Simulation summary

| formula | space group | case | method | remark | specific surface energy [J/m^2] |
|---|---|---|---|---|---|
| ordered Mg0.4Cd0.6Te (100) surface | Imm2 | 9.2 Å thick film | r²SCAN | - | 0.31 |
| BaAg4As2 (001) surface | P42/mnm | 10.7 Å thick film | vdW-DF2 | doubtful: it includes the strain energy of another functional's geometry | 0.65 |
| CeTi2O6 (11-20) surface | P-31m | 7.6 Å thick film | r²SCAN | - | 1.18 |
| Rh2NiAl3 (110) surface | P4/mmm | 6.3 Å thick film | PBEsol | - | 1.93 |
| zirconium monosulfide (100) surface | P4/nmm | 5.4 Å thick film | PBEsol | doubtful: the cell's symmetry or starting geometry may have kept it from a lower structure | 1.37 |
| MoPd2Si3 | Pmc21 | (110) surface, 9.6 Å film | vdW-DF2 | doubtful: it includes the strain energy of another functional's geometry | 1.30 |
| BaRu2Ge2 (010) surface | Fddd | 15.7 Å thick film | GAM | doubtful: it includes the strain energy of another functional's geometry | 1.21 |
| Ra2LuMoO6 (110) surface | Fm-3m | 5.9 Å thick film | PBEsol | - | 1.22 |
| LuCuO3 (100) surface | Pnma | 9.1 Å thick film | MACE-MPA-0 (machine-learned potential) | - | 0.85 |
| SrSn2Se3 (10-10) surface | P-3m1 | 11.1 Å thick film | r²SCAN | doubtful: it includes the strain energy of another functional's geometry | 0.41 |
| Cs2KRhCl6 (110) surface | Fm-3m | 11.2 Å thick film | LDA | doubtful: it includes the strain energy of another functional's geometry | 0.26 |
| CaY2Cu (110) surface | P4/mmm | 12.4 Å thick film | r2SCAN+SOC | doubtful: it includes the strain energy of another functional's geometry | 0.81 |